short-circuited Pt(001)/PbTiO$_3$(001)/Pt(001) capacitor with a tetragonal P4mm film, 17 cation planes thick, ending in TiO2, fcc Pt strained to fit the film, abrupt single-domain model, planes counted from the interface that the polarization points away from / r²SCAN+rVV10 (remark: not checked against measurements) / out-of-plane polar cation-anion offset in cation plane 7 0.32 Å / out-of-plane polar cation-anion offset in cation plane 8 0.43 Å / out-of-plane polar cation-anion offset in cation plane 9 0.32 Å / out-of-plane polar cation-anion offset in cation plane 10 0.43 Å / out-of-plane polar cation-anion offset in cation plane 11 0.32 Å / out-of-plane polar cation-anion offset in cation plane 12 0.42 Å